Simulation summary

We ran r2SCAN+rVV10 on an unsupported c-ZrO₂(111) film (P4̄3m, 4 cation layers) (bare, held to its symmetry) (remark: not checked against measurements; keeps its phase only while its symmetry is held) and found that its effective coordination number CN_eff for cation plane 1, starting from the termination with the higher vacuum level is 6.5, its effective coordination number CN_eff for cation plane 2, starting from the termination with the higher vacuum level is 7.4, its effective coordination number CN_eff for cation plane 3, starting from the termination with the higher vacuum level is 7.4 and its effective coordination number CN_eff for cation plane 4, starting from the termination with the higher vacuum level is 6.4.

We ran r2SCAN+rVV10 on a free-standing HfO₂ slab (parent phase: polar orthorhombic Pca21, orientation: (001), cation layers: 4) (polar axis c, bare, faces named by its polarization as cut) (remark: not checked against measurements; the film left that phase as it relaxed, and what it became depends on the search) and found that its effective coordination number in cation layer 1, counted from the positively polarized surface is 4.8, its effective coordination number in cation layer 2, counted from the positively polarized surface is 5.8, its effective coordination number in cation layer 3, counted from the positively polarized surface is 5.8 and its effective coordination number in cation layer 4, counted from the positively polarized surface is 4.8.

We ran r2SCAN+rVV10 on a free-standing (100) slab of antipolar orthorhombic (Pbca) Hf₀.₅Zr₀.₅O₂ with 7 cation layers (indexed on a 10.0 × 5.2 × 5.1 Å cell, Hf and Zr in alternate planes, bare) (remark: not checked against measurements) and found that its effective coordination number CN_eff for cation plane 1, starting from the termination with the higher vacuum level is 4.8, its effective coordination number CN_eff for cation plane 2, starting from the termination with the higher vacuum level is 6.4, its effective coordination number CN_eff for cation plane 3, starting from the termination with the higher vacuum level is 6.2, its effective coordination number CN_eff for cation plane 4, starting from the termination with the higher vacuum level is 6.8, its effective coordination number CN_eff for cation plane 5, starting from the termination with the higher vacuum level is 6.9 and its effective coordination number CN_eff for cation plane 6, starting from the termination with the higher vacuum level is 6.8.

When a free-standing slab model of the anatase (I41/amd) TiO₂ (100) surface containing 9 cation layers (bare) is calculated with r2SCAN+rVV10 (remark: not checked against measurements), the ECN of cation layer 1 from each surface, averaged over the two sides is 4.5, the ECN of cation layer 2 from each surface, averaged over the two sides is 5.7, the ECN of cation layer 3 from each surface, averaged over the two sides is 5.9, the ECN of cation layer 4 from each surface, averaged over the two sides is 6.0 and the ECN of cation layer 5 from each surface, averaged over the two sides is 5.9.